First-principles data

[r²SCAN+rVV10] tetragonal Ba₅TlI₄ (I4/m, no. 87): interband ε2 (0.5 eV) = 25, interband ε2 (0.75 eV) = 17, interband ε2 (1 eV) = 13, interband ε2 (1.25 eV) = 9.2, interband ε2 (1.5 eV) = 6.7, interband ε2 (2 eV) = 5.3
[hybrid DFT (HSE06)] rhombohedral Zn₂Ba₂FrF₉ (R3m, no. 160): computed least direct gap = 7.17 eV, computed band gap with spin-orbit coupling = 6.55 eV, computed least direct gap with spin-orbit coupling = 6.55 eV
[DFT (r2SCAN)] Pr8B7Cl7 (P-1): bulk modulus = 54 GPa
[r²SCAN+rVV10] monoclinic C₈H₂₄Cl₂N₄ (P2₁/c, no. 14): electron density of states mass = 2.0 m_e, effective density of conduction states at 300 K = 7.1e+19 per cm³, distance to the next conduction band = 0.00 eV, hole mass = 5.6 m_e, hole density of states mass = 12 m_e, effective density of valence states at 300 K = 9.9e+20 per cm³
[r²SCAN+U] monoclinic FeLiSi₂O₆ (P2₁/c, no. 14): electrons per atom (filled shells, Fe 3d) = 5.6, band centre from the valence band top (filled shells, Fe 3d) = -5.52 eV, electrons per atom (filled shells, Si 3p) = 0.9, band centre from the valence band top (filled shells, Si 3p) = -4.64 eV, electrons per atom (filled shells, O 2p) = 5.2, band centre from the valence band top (filled shells, O 2p) = -2.82 eV
[hybrid DFT (HSE06)] BaAuSb (P63/mmc): computed band gap = 0.00 eV
[DFT (r2SCAN)] tetragonal CuPt₂Co (P4/mmm, no. 123): elastic constant (C11) = 404 GPa, elastic constant (C12) = 113 GPa, elastic constant (C13) = 175 GPa, elastic constant (C33) = 279 GPa, elastic constant (C44) = 111 GPa, elastic constant (C66) = 55.0 GPa
[r²SCAN+rVV10] monoclinic Bi₂Te₂S (P2₁/m, no. 11): formation energy = -0.24 eV/atom